Simulation summary

Hf2SiGeO8 (I-4m2) | DFT (LDA) | calculated band gap 4.82 eV
Ta2O5 (Pmmn, #59), -1% biaxial strain in the (001) plane | HSE03 | calculated band gap 3.78 eV; vs experiment: unstrained Ta2O5 (phase not stated): band gap 4.2 eV (300 K)
ZnAu2SiTe4 (I-42m, #121) | vdW-DF3-opt2 | calculated band gap 0.00 eV
VCu2S4 (P-42m, #111), +0.8% biaxial strain in the (001) plane | HSE06+D3(BJ) | calculated band gap 0.00 eV